Simulation summary

With r2SCAN meta-GGA, we obtain for a Ga atom (bonded to 5 O; 3.51 Å from the defect) at an O vacancy holding one H (charge -1; as H on metal; the missing O was bonded to 1 In and 3 Zn; nearest metals In at 1.6 Å, In at 1.8 Å, Zn at 2.0 Å, Zn at 3.6 Å and In at 3.9 Å) in InGaZnO<sub>4</sub> (amorphous, quench rate = 270 K/ps) (remark: not checked against measurements; a learned potential made the glass; metals trap two of the electrons, and in HSE06 such forms are almost never as stable as charge +1; includes a lasting rearrangement of the glass; without the cell's charged background, about 0.2 eV higher per unit of positive charge; with the core hole its sign may differ) an initial-state Ga 1s core-level shift (CLS) from the mean Ga binding energy in the defect-free film of -0.12 eV and a Ga 1s BE shift (initial state only, same atom, defective minus pristine) of 0.03 eV.